Simulation summary

compound  space group  method  result
NiPdCuSb  F-43m  DFT (r2SCAN)  wavelength (dip in reflectance) 630 nm; reflectance (dip in reflectance) 34 %
C5H11O6P  P-1, #2  hybrid DFT (HSE06)  calculated band gap 7.12 eV
MgAg6In  P4/mmm  DFT (r2SCAN)  states at the Fermi level per eV per atom of its element (Ag 4d) 0.039; states at the Fermi level per eV per atom of its element (In 5s) 0.088; states at the Fermi level per eV per atom of its element (In 5p) 0.52
AgTlO2  R-3m, #166  hybrid DFT (HSE06)  calculated band gap 0.26 eV
La5As4Br  I4/m, #87  r²SCAN+rVV10  field gradient Vzz (As) -2.74 ×10²¹ V/m²; field gradient's asymmetry (As) 0.12; quadrupole coupling size (As) 20.6 MHz; highest NQR line (As) 10.3 MHz; field gradient Vzz (Br) 1.25 ×10²¹ V/m²; field gradient's asymmetry (Br) 0.00
L12 Au3Ag  Pm-3m, #221  DFT (r2SCAN)  wavelength (dip in reflectance) 460 nm; reflectance (dip in reflectance) 38 %
TaGaOBr4  C2, #5  r²SCAN+SOC  valence spin splitting 0.00 meV; valence spin splitting coefficient α 0.14 eV Å; conduction spin splitting 3 meV
NiSrF4  I4/mcm, #140  r²SCAN+U  Curie Weiss temperature 6.0 K
ZnNi2AsO6  P1  r²SCAN+U  mean electron mass 5.90 m_e
GaPd3Sc4  R-3m, #166  DFT (r2SCAN)  electrons per atom (filled shells, Sc 3d) 1.7; band centre from the Fermi level (filled shells, Sc 3d) -2.29 eV; electrons per atom (filled shells, Pd 4d) 9.3; band centre from the Fermi level (filled shells, Pd 4d) -3.64 eV; electrons per atom (filled shells, Ga 4s) 1.3; band centre from the Fermi level (filled shells, Ga 4s) -6.50 eV
VNbBa2S6  C2/m, #12  r²SCAN shifted to the HSE06 gap  refractive index at long wavelengths 3.22; electronic permittivity 10.4; refractive index at 589 nm 3.64; birefringence at long wavelengths 0.274; birefringence at 589 nm 0.318; onset of direct absorption at 1 per μm 1.33 eV
Si(NH3)2F4·2NH3  Cmce  r²SCAN+rVV10  bulk over shear modulus 3.45; longitudinal sound speed 4.29 km/s; transverse sound speed 1.96 km/s; mean sound speed 2.21 km/s; Debye temperature 323 K; minimum lattice thermal conductivity 1.1 W/(m K)
IrCo  C2/m, #12  DFT (r2SCAN)  states at the Fermi level 0.92 per eV per atom
Ga7Zr3  C2/m, #12  DFT (r2SCAN)  mean Bader charge (Zr) 1.23 e; mean Bader charge (Ga) -0.53 e
CaB2TeO6  R-3, #148  hybrid DFT (HSE06)  calculated least direct gap 4.16 eV; calculated band gap with spin-orbit coupling 4.02 eV; calculated least direct gap with spin-orbit coupling 4.02 eV
PuCs4Cl7  C2/m, #12  r²SCAN+rVV10  electron mass (along b) 3.5 m_e